{"compound": "TiNbCN", "space_group": "C2/m", "system": "(001) surface, 15.5 Å film", "method": "PBEsol", "surface energy [J m-2]": 1.96}
{"compound": "(11-20) PtPdNi₂ surface", "space_group": "R3m, no. 160", "system": "d_slab = 4.0 Å", "method": "PBEsol", "surface energy [J m-2]": 2.24}
{"compound": "(11-20) HgInPSe surface", "space_group": "R3m, no. 160", "system": "d_slab = 6.3 Å", "method": "HSE06", "surface energy [J m-2]": 0.43}
{"compound": "(010) Ca₂N₂S surface", "space_group": "C2/c, no. 15", "system": "d_slab = 7.7 Å", "method": "PET-MAD-S 1.6 (machine-learned potential)", "surface energy [J m-2]": 0.79}